Computed values

Crystal	System	Functional	Remark	Contribution of the assigned motion to the band [%]
SiO₂(101) (α-cristobalite, 4.9 NH₂/nm²)	band of the scissor of CH2 bonded to C and N (mixed with the antisymmetric deformation of CH3 bonded to N; antisymmetric deformation of CH3 bonded to C; 2 modes per cell) at the reacting site after the step N-H* + Hf(NEtMe)4 → N-Hf(NEtMe)3* + HNEtMe, 1.6 nm² per periodic cell	r²SCAN+rVV10	one of several forms of this termination; the product may have lower forms	57